hexagonal tantalum mononitride in P-62m, migration of the Ar interstitial, on the way Ar takes a site of N and pushes that atom out, at the highest saddle for diffusion along [001], Ar next to 4 Ta and 2 N, host Ta/N displaced off the lattice sites
functional: r2SCAN
shortest Ar-Ta interatomic distance: 2.18 Å
shortest Ar-N interatomic distance: 2.33 Å
Ar offset from the closest perfect-lattice Ta position (a vacancy): 1.15 Å
d(Ar–nearest vacant N site): 1.3 Å